DFT results

formula; space group; case; method; result
ordered ZnSe0.75S0.25; #121; temperature: 300, bands: hse06, carriers: electrons, doping: 19; AMSET (r2SCAN's bands fitted to HSE06's, with spin-orbit coupling); "μe (AMSET, 300 K) 389 cm²/(V s); second-best-axis μn at 300 K computed with AMSET 375 cm²/(V s); ratio of POP to total scattering rate for electrons in the pristine crystal at T = 300 K 97 %; electron POP scattering rate at 300 K (undoped crystal) 27.6 per ps; electron drift mobility μ computed using AMSET at a carrier density of 10¹⁹ cm⁻³ and 300 K 321 cm²/(V s); AMSET n-type conductivity at 300 K for n = 10¹⁹ cm⁻³ 514 S/cm"
ordered MoTe0.5Se1.5; #156; -; AMSET without the carriers' screening of phonons (r2SCAN's bands fitted to HSE06's, with spin-orbit coupling); "μe (AMSET, 300 K) 308 cm²/(V s); AMSET-calculated power factor (PF) at 300 K, maximised over electron concentration 32.5 μW/(cm K²); thermoelectric power from AMSET for 10¹⁹ electrons/cm³ at 300 K -332 μV/K; ZT at optimal n-type doping (T = 300 K, assumed κL) 0.57; second-best-axis μn at 300 K computed with AMSET 458 cm²/(V s); electron POP scattering rate at 300 K (undoped crystal) 3.9 per ps"
bismuth indium selenide Bi2In4Se9; #165; -; AMSET without the carriers' screening of phonons (r2SCAN's bands fitted to HSE06's, with spin-orbit coupling); "μe (AMSET, 300 K) 179 cm²/(V s); AMSET-calculated power factor (PF) at 300 K, maximised over electron concentration 3.0 μW/(cm K²); thermoelectric power from AMSET for 10¹⁹ electrons/cm³ at 300 K -118 μV/K; ZT at optimal n-type doping (T = 300 K, assumed κL) 0.08; second-best-axis μn at 300 K computed with AMSET 209 cm²/(V s); electron POP scattering rate at 300 K (undoped crystal) 46.4 per ps"
CdAlBiTe; R3m; -; AMSET (r2SCAN's bands fitted to HSE06's, with spin-orbit coupling); "μe (AMSET, 300 K) 25151 cm²/(V s); second-best-axis μn at 300 K computed with AMSET 32523 cm²/(V s); electron POP scattering rate at 300 K (undoped crystal) 2.4 per ps; ratio of POP to total scattering rate for electrons in the pristine crystal at T = 300 K 94 %"